Computed values

rutile TiO2 with 2 Ga for Ti and 1 O vacancy in 8 formula units, lowest arrangement found, (101) film clamped to the lattice of SnO2, space group P1, the ideal rutile cell's axes
functional: GGA-PBEsol
remark: not checked against measurements; for one orientation of the dopants
unit-cell dimension a: 4.737 Å
cell parameter along the b axis: 4.772 Å
c: 2.949 Å
formula unit volume V_fu: 33.22 Å³
largest departure of a unit-cell angle from 90°: 3.7 °

zinc-blende gallium arsenide (F4̄3m, No. 216), Ta replacing Ga, charge q = 0, 2S = 2, n_def = 1×10²⁰ cm⁻³
functional: PBEsol (partly with r2SCAN force constants) + T-matrix and Boltzmann transport
remark: the same calculation in r2SCAN missed its lab check; leaves out scattering by the defect's spin or reorientation; from a small supercell, whose images affect the defect strongly
mean phonon-defect scattering rate τ⁻¹ at a frequency of 0.5 THz: 0.079 ns⁻¹
mean phonon-defect scattering rate τ⁻¹ at a frequency of 1 THz: 2.0 ns⁻¹
mean phonon-defect scattering rate τ⁻¹ at a frequency of 1.5 THz: 43 ns⁻¹
mean phonon-defect scattering rate τ⁻¹ at a frequency of 2 THz: 83 ns⁻¹
mean phonon-defect scattering rate τ⁻¹ at a frequency of 3 THz: 46 ns⁻¹
mean phonon-defect scattering rate τ⁻¹ at a frequency of 4 THz: 16 ns⁻¹

InGaZnO₄ (amorphous, low density, 5.24 g/cm³), 15 O atoms (those within 4 Å of the defect) at an O vacancy holding one H (charge +1; as H on metal; the missing O was bonded to 1 In, 1 Ga and 1 Zn; nearest metals In at 2.1 Å, Zn at 2.4 Å, Ga at 3.3 Å, In at 3.5 Å and Zn at 3.7 Å)
functional: r²SCAN
remark: not checked against measurements; a learned potential made the glass; includes a lasting rearrangement of the glass; without the cell's charged background, about 0.2 eV higher per unit of positive charge
average initial-state O 1s core-level binding energy shift relative to the same atoms in the defect-free structure: -0.05 eV

the reaction Al(N(CH3)2)Cl2* → Al(N(CH3)2)Cl* + Cl* on Al/Rh-terminated RhAl(110)
functional: optB88-vdW//rev-vdW-DF2
remark: this method puts whole depositions too far uphill
Δ_rE for separately adsorbed species: -0.08 eV

hydroxylated monoclinic HfO2(-111), with 2.3 terminal OH and 2.3 bridging OH per nm², after replacing 4.6 OH per nm² by Cl, reaction OH(surface) + HCl(g) → Cl(surface) + H2O(g), 1.31 nm² cell
functional: r2SCAN+rVV10
remark: not checked against measurements
coverage-averaged reaction energy, 0 → this coverage: -0.29 eV
average reaction energy from 3.1 per nm² to this coverage: -0.04 eV

SiI₂N(C(CH₃)(NCH₃))(CH₃) on the Ni-terminated δ-Ni₂Si(100) surface (b < a < c)
functional: r2SCAN+rVV10//rev-vdW-DF2
remark: the same calculation in rev-vdW-DF2 missed its lab check; some starts fell apart, so it may be short-lived
formation energy, gas references CH₄, NH₃, SiH₄, HI and H₂: -0.06 eV

fluorinated α-Al₂O₃(0001) with 15.3 F/nm², reaction Al(en)* + 3 F* → Al vacancy + AlF3(en)(g) (en = ethylenediamine) at a top Al atom (originally bonded to 3 O and 3 F), cell area 1.37 nm²
functional: HSE06-D3(BJ)//r2SCAN+rVV10
remark: not checked against measurements
energy change on desorption of the etch product: 3.03 eV

Cu at the [12̄10](101̄1) STGB in hcp Ru (tilt axis [12̄10], boundary plane (101̄1)), one solute per 0.66 nm² of boundary area
functional: GGA-PBEsol
remark: only its sign in r2SCAN was checked against measurements
Δ(2γ_int) per solute atom in the Rice-Wang model, solute at its most stable site on either fracture surface (negative = embrittling): -0.62 eV

alpha-quartz SiO2 (P3221), Ir on Si's site, net spin 1 μB at charge -2 and 2 μB at charge -3, in a metastable form at charge -2
functional: HISS
remark: a lower electronic state was found; the spin is unsure; an unsure charge correction; such values missed their lab check
E_rel (q = -2, from the q = -3 geometry): 1.42 eV
mean number of phonons emitted (Huang–Rhys factor) on relaxing in charge state -2 from the charge -3 geometry: 53
effective vibrational quantum ħΩ at charge -2 along the generalized coordinate Q between charge states -2 and -3: 22 meV
E_rel (q = -3, from the q = -2 geometry): 1.76 eV
mean number of phonons emitted (Huang–Rhys factor) on relaxing in charge state -3 from the charge -2 geometry: 57
effective vibrational quantum ħΩ at charge -3 along the generalized coordinate Q between charge states -2 and -3: 26 meV

CF₄ adsorbed on the clean anatase TiO₂(101) surface, not dissociated, surface concentration 0.86E14 cm-2
functional: HSE06-D3//r2SCAN+rVV10
remark: not checked against measurements
adsorption energy, defined as E(adsorbate/surface) − E(surface) − E(free adsorbate): -0.22 eV

the gas-phase ligand exchange CoCl2 + BH3 → CoHCl + BH2Cl
functional: collision-limit rate theory on PW6B95-D3(BJ)//ωB97X-D3(BJ)
remark: not checked against measurements; no saddle was found, and the real rate may be far lower
base-10 logarithm of an upper limit to the limiting high-pressure rate constant k_∞ in cm³ molecule⁻¹ s⁻¹ at 100 °C: -16.1
base-10 logarithm of an upper limit to the limiting high-pressure rate constant k_∞ in cm³ molecule⁻¹ s⁻¹ at 200 °C: -14.3
base-10 logarithm of an upper limit to the limiting high-pressure rate constant k_∞ in cm³ molecule⁻¹ s⁻¹ at 300 °C: -13.2
base-10 logarithm of an upper limit to the limiting high-pressure rate constant k_∞ in cm³ molecule⁻¹ s⁻¹ at 400 °C: -12.3

Ba₃Ti₂O₇ (Ruddlesden-Popper), (001) thin film, -2% in-plane biaxial strain, I4/mmm, ideal Ruddlesden-Popper setting with a ≤ b
functional: GGA-PBEsol
remark: the same calculation in PBEsol on the r2SCAN+rVV10 structure missed its lab check
ε_∞,aa: 5.86
ion-clamped dielectric constant along b: 5.86
high-frequency relative permittivity parallel to the c axis: 5.43

dissociation of cyclo[CH(CH₃)CH₂CH₂CH₂CH₂]* into cyclo[C(CH₃)CH₂CH₂CH₂CH₂]* and H* on the Si-terminated PtSi(011) surface (axes b < a < c)
functional: harmonic transition-state theory on optB88-vdW//rev-vdW-DF2
remark: the same calculation in rev-vdW-DF2 missed its lab check on barriers; further bonds break past the saddle
log10 of the forward rate coefficient in s⁻¹ at 200 °C: 2.8
log10 of the forward rate coefficient in s⁻¹ at 300 °C: 4.4
log10 of the forward rate coefficient in s⁻¹ at 400 °C: 5.6
base-10 logarithm of the per-site reverse rate constant in s⁻¹ at 300 °C and unit coverages: -3.1
log10 of the reactive sticking coefficient at 300 °C: -6.6

a-In₂O₃, O atom (bonded to 4 In; 3.88 Å from the defect) (the lower in coupling of 2 such) at interstitial H (charge -1; as a hydroxyl; nearest metals In at 2.6 Å, In at 2.7 Å, In at 2.8 Å, In at 2.9 Å and In at 3.0 Å)
functional: HSE06 on r2SCAN geometries
remark: such values missed their lab check; a learned potential made the glass; metals trap two of the electrons, and in HSE06 such forms are almost never as stable as charge +1; includes a lasting rearrangement of the glass
¹⁷O quadrupole coupling constant (C_Q): -3.37 MHz

magnesium and titanium co-doped GaN, hexagonal BN-like polymorph with planarity enforced, 4.17% and 4.17% of cation sites respectively, fully relaxed Ga₄₄Mg₂Ti₂N₄₈ supercell, one special quasi-random structure
functional: HSE06 on r2SCAN+rVV10 geometries
remark: not checked against measurements
energy relative to the wurtzite-type (B4) structure: 427.1 meV per formula unit

4H-silicon carbide, F replacing C neighboring the Si vacancy, 4H polytype, charge 0, spin 1/2, on the hexagonal site of C and the quasi-cubic site of Si, about C1 symmetry, nucleus: Si with 4 C at 1.83 to 1.90 Å, 1.83 Å from the atom with the most spin, the highest in isotropic coupling's size of 3 such
functional: HSE
remark: the isotropic part lacks core polarization
Si-29 contact hyperfine constant: 32.6 MHz
anisotropic ²⁹Si hyperfine constant b (A∥ = a + 2b): 0.97 MHz

AlB2-type CaGa₂, structure optimized with r2SCAN
functional: r2SCAN + Boltzmann transport with a constant mean free path
remark: this method missed its lab check; the lattice has imaginary phonons at 295 K in one or more functionals; a component's sign depends on the scattering that is assumed
initial slope dρ_H/dB of the ordinary Hall resistivity for B ∥ a at 295 K (negative if electron-like): 0.080 ×10⁻¹⁰ m³/C
normal Hall coefficient at 295 K in a weak magnetic field parallel to c (negative for n-type conduction): 8.56 ×10⁻¹⁰ m³/C
295 K ordinary Hall coeff. (low field, avg. over directions, − for electrons, + for holes): 2.91 ×10⁻¹⁰ m³/C

gaseous MoCl3Br, name: bromotrichloromolybdenum
functional: ωB97X-D3(BJ)
ZPVE: 0.130 eV
harmonic frequency of the softest vibrational mode: 81 1/cm
highest harmonic frequency: 452 1/cm

one P atom on free-standing monolayer h-BN with a divacancy, atom at the site where it lands
functional: RPBE-D3(0) on r2SCAN+rVV10 geometries
remark: bonds of the sheet break open
total spin magnetic moment: 1 μ_B

the gas-phase reaction Ru(C2H5)Cp(CO)2 + SiF(OSiH3)3 → RuCpF(CO)2 + Si(OSiH3)3(CH2CH3), second reactant: a molecular model of a fluoride; surface modeled: silica
functional: ωB97X-D3(BJ)
Δ‡S at 298 K and 1 bar (singlet PES, referenced to separated reactants): -218.2 J/(mol K)
ZPE correction to the singlet barrier height measured from the isolated reactants: 0.4 kJ mol⁻¹

Co_2 on clean MgO(100), lowest total energy among the structures sampled, no cluster-surface reaction
functional: rev-vdW-DF2
remark: the same calculation in r2SCAN+rVV10 missed its lab check
energy gain per atom on clustering of isolated adatoms (positive if clustering is favorable): 0.94 eV
detachment energy of one atom to an isolated adatom: 1.88 eV
E_form per atom (vs. bulk metal): 2.92 eV
average binding energy per atom of the supported cluster, free-atom reference (positive = bound): 2.26 eV

amorphous ternary oxide containing gallium and zinc in a mole ratio of 1 to 2, Zn atom (bonded to 4 O at 1.93 to 2.19 Å), quenched sample no. 2, free of defects
functional: HSE06 on r2SCAN geometries
remark: such values missed their lab check; a learned potential made the glass
nuclear quadrupole coupling constant C_Q of ⁶⁷Zn: 20.7 MHz

hexagonal tantalum nitride (TaN) (P6̄m2, No. 187), free-standing (101̄0) slab, 0.51 nm thick,, [0001] transport at 300 K, 4 atomic planes, top and bottom surfaces differ, upper one terminated by Ta
functional: r²SCAN
remark: not checked against measurements; a lower magnetic state may have been missed
width-normalised ballistic conductance for a chemical potential shift of -0.2 eV: 6.65 G₀/nm
width-normalised ballistic conductance for a chemical potential shift of -0.1 eV: 5.21 G₀/nm
width-normalised ballistic conductance for a chemical potential shift of +0.1 eV: 4.34 G₀/nm
width-normalised ballistic conductance for a chemical potential shift of +0.2 eV: 4.52 G₀/nm

anatase TiO₂ supercell of 8 formula units with 2 Ti replaced by Pb and 2 O vacancies, lowest-energy configuration found, relaxed to zero stress, space group P1̄, parent anatase axes with a ≤ b, single domain at 0 K and constant strain
functional: GGA-PBEsol
remark: the same calculation in r2SCAN+rVV10 missed its lab check; the anatase cell is probably only metastable
effective dielectric constant along the c axis over a ±1 MV/cm field range: 22.3
electric-field-induced polarisation in the c direction at 1 MV/cm: 1.89 μC/cm2
energy stored per unit volume in a 1 MV/cm field parallel to c: 0.95 J/cm³